Calculated properties

With vdW-DF-cx, we obtain for a neutral palladium-site vacancy (VPd) in tetragonal CaP2Pd2 [I4/mmm] (pure-element reservoirs, 25-atom supercell) (remark: doubtful: it includes the strain energy of another functional's geometry) a formation energy E_f of 1.00 eV.